Computed values

MgZn3O4 (space group Pm-3m) was studied in HSE06, where its volume equals 9.7 A^3/atom.

tetragonal Ti8Pt8GaGe4Si3 (space group I-4m2, no. 119) was studied in r2SCAN, where its average surface energy of the equilibrium crystal shape equals 1.87 J/m^2, its Wulff shape flatness equals 1, its elongation of the equilibrium crystal habit equals 1, its Wulff crystal sphericity equals 0.93 and its ΔEf (5 nm particle) equals -0.722 eV per atom.

Within r2SCAN+rVV10, monoclinic Cd6Zn(SH)S6Cl (space group Pm, no. 6) is found to have a bulk modulus B0 of 40 GPa.

Within LDA, cubic Mg15BeO16 (space group F-43m, no. 216) is found to have a theoretical E_gap of 3.42 eV.

orthorhombic KTi5TaSi10As2 (space group Imm2, no. 44) was studied in r2SCAN, where its magnetic moment per atom equals 0.00 μB per atom.

Within r2SCAN+U+rVV10, MnSbS2Br (space group C2/m) is found to have a largest local moment of 4.47 μB, a saturation magnetic polarisation Js of 0.00 T and an energy by which FM order is favored over the best competing order of -13 meV per magnetic atom.

Within r2SCAN, trigonal HfZr2Al12C12 (space group P-31m, no. 162) is found to have an E_form of -0.40 eV per atom.

orthorhombic Cd2BeSe3 (space group Cmc21, no. 36) was studied in r2SCAN+rVV10, where its magnetic moment per atom equals 0.00 μB per atom.

triclinic Ca7Cu16CoO32 (space group P1, no. 1) was studied in r2SCAN+U, where its modulus of rigidity equals 58 GPa and its Young's modulus equals 153 GPa.

The (210) surface of VW4Ge2Si (space group I4/mcm) was studied in PBEsol, where its specific surface energy equals 2.42 J/m^2.

Within r2SCAN, monoclinic PtTa2O7 (space group C2/c, no. 15) is found to have a magnetic moment per atom of 0.00 μB per atom.

Within r2SCAN, Co24Pt5 (space group I-43m) is found to have a mass per unit volume of 11.76 g cm⁻³, an energy relative to the most stable decomposition products of 43 meV/atom, a cohesive energy (E_coh) of 4.93 eV per atom and a DOS(EF) of 0.87 per eV per atom.

Within r2SCAN, tetragonal EuCdZn6Ni8(CN)32 (space group I-4, no. 82) is found to have a volume of 18.6 A^3/atom.

Interstitial H in Sc3ZrC3 (space group I4132) was studied in PBEsol, where its binding energy (BE) of one additional H atom equals 1.37 eV, its partial atomic volume of a single added H atom equals -2.0 Å³ and its net cell magnetic moment change ΔM for one added H atom equals -0.93 μB.

CaMg2AsP (space group P2/c) (start: r²SCAN) was studied in GW (G₀W₀@r2SCAN), where its theoretical E_gap equals 2.54 eV.

monoclinic Ti10O13 (space group C2/m, no. 12) was studied in r2SCAN+U, where its modulus of rigidity equals 88 GPa and its Young's modulus equals 223 GPa.

hexagonal HoGaO3 (space group P63cm, no. 185) was studied in r2SCAN, where its bulk modulus B0 equals 181 GPa.

Within r2SCAN, orthorhombic GeSi7 (space group Pmma, no. 51) is found to have a mass per unit volume of 2.73 g cm⁻³, an energy relative to the most stable decomposition products of 4 meV/atom and a cohesive energy (E_coh) of 4.57 eV per atom.

Within r2SCAN, Ca2Pb2YInTe6 (space group C2/m) is found to have an E_form of -1.16 eV per atom.

trigonal BaPbSb2(PO4)4(P2O7) (space group P3, no. 143) was studied in r2SCAN+rVV10, where its volume equals 13.0 A^3/atom.

Interstitial H in tetragonal Ni6RuZn (space group P4/mmm, no. 123) was studied in r2SCAN, where its binding energy (BE) of one additional H atom equals -0.08 eV, its partial atomic volume of a single added H atom equals 1.9 Å³, its net cell magnetic moment change ΔM for one added H atom equals -0.34 μB and its loss of net moment upon insertion of a single hydrogen atom equals 0.34 μB.

Within the study of adsorption in HSE06 (starting from r2SCAN's structures), rhombohedral YHfPd6 (0001) (space group R-3m, no. 166) is found to have an O adsorption energy (HSE06) of 0.71 eV.

Within HSE06, trigonal La5Sm3O12 (space group P3m1, no. 156) is found to have a mass per unit volume of 7.07 g cm⁻³ and an energy relative to the most stable decomposition products of 34 meV/atom.

Within r2SCAN, the (10-11) surface of BaPd7ClF15 (space group R3) is found to have a specific surface energy of 0.49 J/m^2.